Calculated properties

r²SCAN + transition-state theory gives oxygen vacancy (V_O) in amorphous indium zinc oxide with In:Zn = 1:3 (153-atom sample no. 2) (remark: a learned potential made the glass; not checked against measurements) an Ea of defect diffusion in charge state +2, 100–400 °C of 1.40 eV and a log10 of the pre-exponential factor of the diffusion coefficient in cm²/s, q = +2, from 100 to 400 °C of 0.0.
r²SCAN + transition-state theory predicts that an O vacancy in amorphous In-Ga-Zn oxide (In:Ga:Zn = 3:1:2) (168-atom sample no. 7) (remark: a learned potential made the glass; not checked against measurements) has an Ea of defect diffusion in charge state +2, 100–400 °C of 1.47 eV and a log10 of the pre-exponential factor of the diffusion coefficient in cm²/s, q = +2, from 100 to 400 °C of -2.4.